Simulation summary

gas-phase dissociative electron attachment e⁻ + GeMe3(iPr) → GeMe3⁻ + iPr
functional: B2GP-PLYP-D3(BJ)//ωB97X-D3(BJ)
remark: not checked against measurements
E<sub>th</sub> (thermochemical, 0 K): 1.98 eV

the gas-phase dissociative ionization e⁻ + Mo(CO)2(CNMe) → Mo(CO)(CNMe)⁺ + CO + 2 e⁻, CNMe: methyl isocyanide
functional: B2GP-PLYP-D3(BJ)//ωB97X-D3(BJ)
remark: not checked against measurements
E<sub>th</sub> (thermochemical, 0 K): 8.64 eV

electron-impact ion-pair formation from gas-phase Si(CF<sub>3</sub>)F<sub>2</sub> giving Si(CF<sub>3</sub>)F⁺ and F⁻
functional: B2GP-PLYP-D3(BJ)//ωB97X-D3(BJ)
remark: not checked against measurements
E<sub>th</sub> (thermochemical, 0 K): 11.37 eV

the gas-phase dissociative ionization e⁻ + Fe(OH)2 → Fe(OH) + OH⁺ + 2 e⁻
functional: PBE0-D3(BJ)//ωB97X-D3(BJ)
remark: not checked against measurements; a ground state's spin is unsure
E<sub>th</sub> (thermochemical, 0 K): 17.40 eV

gas-phase ion-pair formation e⁻ + ZnH(OMe) → Zn(OMe)⁺ + H⁻ + e⁻
functional: ωB97M-V//ωB97X-D3(BJ)
remark: not checked against measurements
E<sub>th</sub> (thermochemical, 0 K): 11.13 eV

the gas-phase dissociative ionization e⁻ + SiOBr2 → SiBr2 + O⁺ + 2 e⁻
functional: B2GP-PLYP-D3(BJ)//ωB97X-D3(BJ)
remark: not checked against measurements
E<sub>th</sub> (thermochemical, 0 K): 19.11 eV

gas-phase dissociative ionization e⁻ + SeH(OiPr) → SeH + OiPr⁺ (rearranged) + 2 e⁻
functional: B2GP-PLYP-D3(BJ)//ωB97X-D3(BJ)
remark: not checked against measurements
E<sub>th</sub> (thermochemical, 0 K): 7.80 eV

the gas-phase ion-pair formation e⁻ + SnF(OH)3 → SnF(OH)2⁺ + OH⁻ + e⁻
functional: B2GP-PLYP-D3(BJ)//ωB97X-D3(BJ)
remark: not checked against measurements
E<sub>th</sub> (thermochemical, 0 K): 10.63 eV

gas-phase electron-impact dissociative ionization BBr<sub>2</sub>(SH) + e⁻ → Br⁺ + BBr(SH) + 2e⁻
functional: r2SCAN-D4//ωB97X-D3(BJ)
remark: not checked against measurements
E<sub>th</sub> (thermochemical, 0 K): 15.92 eV

gas-phase dissociative ionization e⁻ + ZnMe(OEt) → Zn(OEt)⁺ + CH3 + 2 e⁻
functional: ωB97M-V//ωB97X-D3(BJ)
remark: not checked against measurements
E<sub>th</sub> (thermochemical, 0 K): 11.41 eV

gas-phase electron-impact dissociative ionization ZnH(NiPr<sub>2</sub>) + e⁻ → NiPr<sub>2</sub>⁺ (rearranged) + ZnH + 2e⁻
functional: r2SCAN-D4//ωB97X-D3(BJ)
remark: not checked against measurements
E<sub>th</sub> (thermochemical, 0 K): 8.16 eV

gas-phase dissociative electron attachment e⁻ + Ge(dmamp)2 → Ge(dmamp) + dmamp⁻, dmamp: 1-dimethylamino-2-methyl-2-propoxo
functional: r2SCAN-D4//ωB97X-D3(BJ)
remark: not checked against measurements
E<sub>th</sub> (thermochemical, 0 K): 2.06 eV